At the r²SCAN+rVV10//rev-vdW-DF2 level, the reaction H2* → 2 H* on Ru(10-15) precovered with 2.4 (EtCp) per nm² (1.69 nm² cell) (remark: the same calculation in rev-vdW-DF2 missed its lab check on clean surfaces' barriers) shows a reverse Ea relative to isolated adsorbed products of 0.89 eV and an apparent activation energy relative to the gas-phase reactant of -0.35 eV.
According to r²SCAN+rVV10//rev-vdW-DF2, the reaction of adsorbed Si2H6 with adsorbed Cl to give adsorbed SiH3SiH2 and adsorbed HCl on Rh(111) pre-covered with 6.0 Cl atoms per nm² (1.01 nm² of surface per periodic cell) (remark: the same calculation in rev-vdW-DF2 missed its lab check on clean surfaces' barriers; a bond is so stretched that an adsorbate may be little more than its pieces; an adsorbed state may be short-lived; the path may rise further; only an estimate, as no saddle converged; the slab's lower magnetic state isn't used) has a reverse Ea relative to isolated adsorbed products of 3.08 eV.
At the optB88-vdW//rev-vdW-DF2 level, the cleavage of HCl* to Cl* + H* on Mo(110) with a preadsorbed C adlayer of areal density 5.3 nm⁻² (1.12 nm² of surface per periodic cell) (remark: the same calculation in rev-vdW-DF2 missed its lab check on clean surfaces' barriers; the surface itself rearranges; the layer rearranges into a lower form than its reference; the layer has a lower arrangement that the search missed; the saddle is mainly another motion than the bond's breaking) shows a reverse Ea relative to isolated adsorbed products of 2.64 eV.
According to optB88-vdW//rev-vdW-DF2, the reaction Ti(N(CH3)2)4* → Ti(N(CH3)2)3* + N(CH3)2* on Si-terminated C54-TiSi2(111) precovered with 8.8 Si per nm² (1.82 nm² of surface per periodic cell) (remark: the same calculation in rev-vdW-DF2 missed its lab check on clean surfaces' barriers; the surface itself rearranges; the barrier may be far too high, as the path may not begin at the reactant's lowest pose; the search may have missed a lower arrangement of the layer; DFT didn't follow the whole path) has a reverse Ea relative to isolated adsorbed products of 1.28 eV.
At the r²SCAN+rVV10//rev-vdW-DF2 level, the reaction C2H2* → 2 CH* on Ir(111) precovered with 23.3 B per nm² (1.03 nm² cell) (remark: the same calculation in rev-vdW-DF2 missed its lab check on clean surfaces' barriers; the surface itself rearranges; the layer rearranges into a lower form than its reference; the saddle has no imaginary mode on a rigid slab; the layer rearranges into a higher form than its reference, and a lower one may exist; the search may have missed a lower arrangement of the layer) shows a reverse Ea relative to isolated adsorbed products of 2.62 eV.
According to optB88-vdW//rev-vdW-DF2, the reaction HI* → H* + I* on Al-terminated θ-CuAl2(001) precovered with 13.7 O per nm² (1.46 nm² cell) (remark: the same calculation in rev-vdW-DF2 missed its lab check on clean surfaces' barriers; the surface itself rearranges; the layer rearranges into a lower form than its reference; the layer has a lower arrangement that the search missed; the barrier may be far too high, as the path may not begin at the reactant's lowest pose; the saddle has no imaginary mode on a rigid slab; counts from the reactant's rearranged layer; the top may be too high, as its layer is in a higher form than the reactant's; may include a further rebuilding of the surface; the saddle is mainly another motion than the bond's breaking) has a reverse Ea relative to isolated adsorbed products of 3.85 eV.
According to optB88-vdW//rev-vdW-DF2, the reaction NiCl* → Ni* + Cl* on Al/Ni-terminated NiAl(110) precovered with 6.4 CH per nm² (0.94 nm² of surface per periodic cell) (remark: the same calculation in rev-vdW-DF2 missed its lab check on clean surfaces' barriers; the layer rearranges into a lower form than its reference; the surface itself rearranges; the layer has a lower arrangement that the search missed; counts from the reactant's rearranged layer) has a reverse Ea relative to isolated adsorbed products of 0.57 eV.
At the rev-vdW-DF2 level, SiCl4* → SiCl3* + Cl* on N-precovered, Si-terminated tetragonal MoSi2(112) (7.3 N/nm²) (1.24 nm² of surface per periodic cell) (remark: this method missed its lab check on clean surfaces' barriers; the surface itself rearranges; the layer rearranges into a lower form than its reference; the layer has a lower arrangement that the search missed; may include a further rebuilding of the surface) shows a reverse Ea relative to isolated adsorbed products of 1.64 eV.